We ran PBEsol ΔSCF on HSE06 geometries on a Hf atom (bonded to 6 O at 2.05 to 2.25 Å; 2.2 Å from the defect's centre; 4.1 Å into the monoclinic HfO2 from the interface) at an O vacancy (charge +1; spin moment 1 μB; 5.9 Å into the monoclinic HfO2 from the interface) in a stack of m-HfO2(001)/a-SiO2 heterostructure (remark: atoms' shifts narrowly missed their lab check; one small model of the interface; the mean of any spin-split line; includes a move of the unpaired electrons, which photoemission may not show; the frozen core made Hf's shifts 21% too large in test molecules) and found that its Hf 4f BE shift vs. the mean BE inside defect-free m-HfO2 is -0.12 eV.